Computed values

[r2SCAN] YPd2In (space group P63/mmc), (11-20) face: work function = 3.90 eV
[Boltzmann equation in PET-MAD, on a structure that the potential relaxed and DFT didn't] AlP (space group F-43m), temperature: 300, grain: 20: share of the lattice thermal conductivity that is tunnelling between modes at 300 K by the Boltzmann equation in a learned potential = 0.59 %, share of the heat-carrying phonons' scattering that is by four-phonon collisions at 300 K by the Boltzmann equation in a learned potential = 9.5 %, free path beyond which half of the heat is carried at 300 K by the Boltzmann equation in a learned potential = 185.1 nm, lattice thermal conductivity along a at 300 K by the Boltzmann equation in a learned potential = 112.78 W/(m K), lattice thermal conductivity along b at 300 K by the Boltzmann equation in a learned potential = 112.78 W/(m K), lattice thermal conductivity along c at 300 K by the Boltzmann equation in a learned potential = 112.78 W/(m K); vs expt.: thermal conductivity 90 W/(m K) (zincblende, 298 K), thermal conductivity 0.9 W/(cm K) (300 K)
[r2SCANh] In2Ti2O7 (space group Fd-3m): volume = 11.1 Å³/atom
[r2SCAN] Sc2NiS (space group Cmcm): energy of formation = -1.27 eV/atom
[r2SCAN] GdRu2Al10 (space group Cmcm): energy of formation = -0.56 eV/atom
[r2SCAN] NbPd6Au (space group P4/mmm): shear modulus = 69 GPa, Young's modulus = 184 GPa
[r2SCAN+rVV10] Sr2TeBr2 (space group P-3m1): energy of formation = -2.24 eV/atom
[r2SCAN+rVV10] ScIn3S6 (space group R3): volume = 21.8 Å³/atom
[r2SCAN] CuPt-ordered Ga0.5Al0.5As: mean electron mass = 0.10 m_e
[r2SCAN] Al2TeS2 (space group I41md): electronic permittivity = 5.20
[r2SCAN with independent particles and HSE06's gap, at long wavelengths] BaTiOF4 (space group Pbcm), gap: HSE06, wavelength: 589, thickness: 500: long-wave refractive index by independent particles = 1.71, long-wave birefringence by independent particles = 0.107
[Boltzmann equation in PET-OMat, on a structure that the potential relaxed and DFT didn't] SrMgCrF7 (space group P21/c), temperature: 300: mean width of the phonons, as a share of their frequency, at 300 K by the Boltzmann equation in a learned potential = 6.00 %, share of the lattice thermal conductivity that is tunnelling between modes at 300 K by the Boltzmann equation in a learned potential = 58.00 %, share of the heat-carrying phonons' scattering that is by four-phonon collisions at 300 K by the Boltzmann equation in a learned potential = 11.0 %, free path beyond which half of the heat is carried at 300 K by the Boltzmann equation in a learned potential = 1.0 nm